## zircon (ZrSiO$_4$), $\mathrm{Al_{Si}}$-$\mathrm{Va_{O}}$, charge state +1
DFT (r2SCAN) results
Bader charge on a single O atom at 1.7 Å from the defect centre: -1.47 e
O Bader charge averaged over 2 atoms located 1.9 Å from the center of the defect: -1.42 e
Bader charge on a single Zr atom at 2.8 Å from the defect centre: 2.74 e
O Bader charge averaged over 2 atoms located 3.0 Å from the center of the defect: -1.48 e
Bader charge on a single O atom at 3.2 Å from the defect centre: -1.59 e
Bader charge on a single Zr atom at 3.3 Å from the defect centre: 2.73 e

## Sb in place of one Ni atom 3.3 Å below the Ni/Si-terminated NiSi(010) surface, axes b < a < c
rev-vdW-DF2 results
remark: metastable, as a structure with a displaced host atom lies over 1 eV lower
Sb height above the topmost atoms of the clean surface: -3.11 Å
off-center displacement of Sb: 0.23 Å
Sb–Si nearest-neighbour distance: 2.58 Å
Sb–Ni nearest-neighbour distance: 2.63 Å
AIM atomic charge q_Sb: 0.08 e
largest shift in a host atom's position: 0.58 Å

## rutile germanium(IV) oxide, $\mathrm{N_{O}}$-$\mathrm{N_{O}}$, charge +1, spin 1/2, about C1 symmetry, nucleus: Ge with 5 O at 1.86 to 1.94 Å and 1 N at 1.96 Å, 2.74 Å from the atom with the most spin
hybrid DFT (HSE06) results
remark: this charge is never the stable one; the isotropic part lacks core polarization
a$_{iso}$(⁷³Ge): -22.9 MHz
⁷³Ge axial hyperfine parameter b (defined by A∥ = a + 2b): -1.36 MHz

## wurtzite gallium mononitride, $\mathrm{As_{N}}$-$\mathrm{Be_{Ga}}$, charge +1, Cs symmetry, local vibrational mode: the 5th highest of 7, in a phonon gap
DFT (r2SCAN) results
remark: the structure may be metastable in r2SCAN; the structure changed as it relaxed
mode kinetic energy fraction on N at 1.71 Å from the defect's Be: 0.40
kinetic energy distribution (KED) fraction for the more strongly contributing of 2 N atoms located 1.70 Å from the defect Be: 0.18
kinetic energy distribution (KED) fraction for the Be atom in the defect: 0.12
kinetic energy distribution (KED) fraction for the more weakly contributing of 2 N atoms located 1.70 Å from the defect Be: 0.09
kinetic energy distribution (KED) fraction for one gallium atom in the vicinity of the defect: 0.03

## zinc-blende cadmium(II) telluride (No. 216), $\mathrm{Cl_{Te}}$, chemical potentials referenced to the elemental phases
rev-vdW-DF2 with HSE06 band edges results
remark: not checked against measurements
E$_{form}$ (E$_F$ at midgap): -0.72 eV
most stable charge state with the Fermi level at midgap: 1 e

## corundum (aluminum(III) oxide), $\mathrm{Ga_{Al}}$-$\mathrm{Ge_{Al}}$, charge +1, atom: Ga with 6 O at 1.87 to 2.10 Å, part of the defect
PBEsol ΔSCF on r2SCAN geometries results
remark: such values missed their lab check, which had only other elements
Ga 2p BE shift referenced to the gallium-on-aluminum defect with charge 0: 0.57 eV

## luzonite Ga$_3$AlAs$_4$, $\mathrm{Ca_{Al}}$, chemically ordered alloy, elemental reservoirs (Δμ$_i$ = 0 for all species)
hybrid DFT (HSE06) results
remark: not checked against measurements
E$_{form}$ (E$_F$ at midgap): 0.89 eV
most stable charge state with the Fermi level at midgap: -1 e
formation energy at the VBM for charge state -1: 1.73 eV

## (V_N + H) near the interface of polar-oriented GaN with overlying Si$_3$N$_4$, 1.4 Å inside the a-Si$_3$N$_4$ layer, measured from interface 2 with the N-face (000$\bar{1}$) of GaN
hybrid DFT (HSE06) results
remark: one site in one model; the passivant doesn't stay bonded at the defect; its depth differs with its charge; not checked against measurements
E$_b$,H (positive if bound) w.r.t. interstitial H 1.8 Å into amorphous Si$_3$N$_4$ at E$_F$ = E$_V$(GaN): -0.06 eV
H binding energy (positive if bound) relative to interstitial H 1.8 Å into amorphous Si$_3$N$_4$, Fermi level at mid-gap of GaN: -0.06 eV

## gaseous Ni(CO)2(PF3), name: dicarbonyl(trifluorophosphine)nickel
binary-encounter-Bethe (BEB) theory on G0W0 levels//ωB97X-D3(BJ) results
remark: not checked against measurements
total cross section for ionization by electron impact at 10 eV: 0.311 Å²
total cross section for ionization by electron impact at 12 eV: 0.797 Å²
total cross section for ionization by electron impact at 15 eV: 1.52 Å²
total cross section for ionization by electron impact at 20 eV: 3.65 Å²
total cross section for ionization by electron impact at 30 eV: 8.28 Å²
total cross section for ionization by electron impact at 50 eV: 13.1 Å²

## monoclinic zirconium(IV) oxide (No. 14), $\mathrm{C_{O}}$-$\mathrm{Nb_{Zr}}$, ground-state configuration in each charge state
hybrid DFT (HSE06) results
remark: its two charges lie on unlike sites or axes; not checked against measurements
ε(+3/-1) − E$_{VBM}$ at ΔV/V = -1.5% (hydrostatic): 2.754 eV
ε(+3/-1) − E$_{VBM}$ at ΔV/V = +1.5% (hydrostatic): 2.766 eV
CTL (+3/-1) referenced to the valence band edge, -2% in-plane biaxial strain on (001): 2.832 eV
CTL (+3/-1) referenced to the valence band edge, +2% in-plane biaxial strain on (001): 2.754 eV
Fermi level above E$_V$ at which the stable charge state changes between +3 and -1, at -1% strain under uniaxial stress along [100]: 2.769 eV
Fermi level above E$_V$ at which the stable charge state changes between +3 and -1, at +1% strain under uniaxial stress along [100]: 2.737 eV

## cubic yttrium sesquioxide (No. 206), $\mathrm{Sb_{Y}}$, Y site, CN = 6 (O), d$_{avg}$ = 2.28 Å, M = 1 μB (q = -3), 0 μB (q = -4)
hybrid DFT (HSE06) results
remark: it has rearranged away from the named sites; one charge is never the lowest (negative U); the same atoms are lower as another defect
transition level ε(3-/4-) measured from the VBM: 5.01 eV
transition level ε(3-/4-) measured down from the CBM: 0.65 eV

## B1-phase AlN with Be occupying 12.5% and Sn occupying 12.5% of cation sites, σ = 0, single SQS configuration, Al$_{36}$Be$_6$Sn$_6$N$_{48}$
r2SCAN+rVV10 results
average Bader charge of Al: 2.54 e
average Bader charge of Sn: 2.29 e
average Bader charge of Be: 1.74 e
average Bader charge of N: -2.41 e

## inward diffusion of H at the Pd(111) surface, the most weakly bound atom of an adsorbed layer of 15.1 H atoms/nm² (9 per cell), with the others left on the surface, from its most stable site up to 2.15 Å deep to that 2.15 to 4.3 Å deep
BEEF-vdW on rescaled rev-vdW-DF2 geometries results
remark: not checked against measurements
overall activation barrier E$_a$ (not ZPE-corrected): 0.13 eV

## RuCp2 adsorbed on AlN(10-10), with one F on each top Al and one H on each top N, coverage 1.08 per nm², intact
HSE06-D3//r2SCAN+rVV10 results
remark: not checked against measurements
E$_{ads}$ (negative for stable adsorption): -0.61 eV

## 3C-SiC(001)-2×1 with H on all other surface sites, reaction B(CH3)3(g) → B(CH3)2* + CH3* (dissociative adsorption) at the two atoms of one dimer (bare Si and bare Si), surface supercell of 1.52 nm²
r2SCAN+rVV10 results
B–Si distance for the bond formed in the reaction, in the product: 2.04 Å
C–Si distance for the bond formed in the reaction, in the product: 1.89 Å

## 2H-stacked WSe$_2$ (P63/mmc) in which bromine substitutes for 2.08% of the selenium atoms (impurity density 6.7×10²⁰ cm⁻³), ordered uncharged dopants in a bulk layered crystal, r2SCAN+rVV10-optimized lattice of the undoped material, spin-orbit effects ignored
LAK on r2SCAN+rVV10 geometries results
remark: the same calculation in HSE06 missed its lab check
calculated doping-induced band gap change between the host-like band edges: -0.044 eV

## gaseous Al(NEt2), name: (diethylamido)aluminium
binary-encounter-Bethe (BEB) theory on Hartree-Fock orbitals with an ωB97M-V threshold results
remark: this method missed its lab check
total electron ionization (EI) cross-section maximum: 16.3 Å²

## tantalum(III) nitride (No. 225), free-standing 0.42 nm diameter [111] nanowire, 10 atoms per unit cell, composition Ta$_5$N$_5$
DFT (r2SCAN) results
remark: not checked against measurements
energy per atom relative to the bulk crystal at 0 K: 1.605 eV atom⁻¹
(E − E$_{bulk}$)/A at 0 K (A the nominal surface area): 2.55 J m⁻²

## polar Pca2₁ Hf$_{0.5}$Zr$_{0.5}$O$_2$ containing Ca on 6.25% of cation sites together with compensating O-site vacancies on 3.12% of O sites, biaxially strained (+2%) (001) film, single Hf$_{15}$Zr$_{15}$Ca$_2$O$_{62}$ SQS, coherent polarization reversal by exchange of the polar and nonpolar spacer layers
DFT (LDA) results
remark: not checked against measurements
energy barrier for polarization reversal: 41.0 meV per formula unit
relative energy of the reversed state (initial state = 0, dopants not redistributed): 34.2 meV per formula unit
switched charge density along c divided by two (P$_s$): 42.5 μC/cm²

## ruthenium monoaluminide (No. 221), H-O pair (interstitial H and interstitial O), CsCl-structured host, 108-site supercell, separation 3.76 Å, disjoint first-neighbour shells, local environment of H: 2 Ru, 2 Al and of O: 2 Al, 2 Ru
PBEsol on rescaled r2SCAN geometries results
remark: not checked against measurements
binding energy (positive for attraction): -0.080 eV

## gaseous MgCp2(OH2), name: aquabis(cyclopentadienyl)magnesium
ωB97X-D3(BJ) results
distance from the Mg centre to the nearest ligand C atom: 2.365 Å
longest center-to-ligand Mg–C distance: 2.468 Å
Mg–O separation: 2.140 Å
angle subtended at Mg by the centres of the cyclopentadienyl rings: 149 degrees
narrowest Cp-Mg-O angle: 105 degrees
θ$_{max}$(Cp–Mg–O): 106 degrees

## α-cristobalite SiO$_2$(101) surface with 4.9 single silanol groups per nm², band of the twist of CH2 bonded to C and O (the lower in wavenumber of 2 such; one mode per cell) at the reacting site after the step O-HfCl3* + glycol → O-HfCl2(OCH2CH2OH)* + HCl (earlier: HfCl4 binds at O-H and loses Cl as HCl), simulation cell of 1.6 nm²
rev-vdW-DF2 results
remark: such values missed their lab check in r2SCAN+rVV10; the product may have lower forms
wave number (harmonic): 1206 cm⁻¹

## rhombohedral lanthanum aluminium oxide, $\mathrm{Hf_{Al}}$-$\mathrm{H_{i}}$, ground-state configuration in each charge state
hybrid DFT (HSE06) results
remark: rough, as the host's stress is far from linear; not checked against measurements
relaxation volume at charge +1, Fermi level at the top of the valence band: 19.8 Å^3
relaxation volume for q = +1, E$_F$ at the CBM: 18.4 Å^3

## aqueous [Ge(C9H6NO)(OH)3], trigonal bipyramidal, singlet, ligand bound by 1 phenolic O and 1 ring N; ligand, in any protonation state: 8-hydroxyquinolinate
ωB97M-V/SMD//B3LYP-D4 with 12 explicit outer waters results
total IAO charge on the outer water molecules: -0.07 e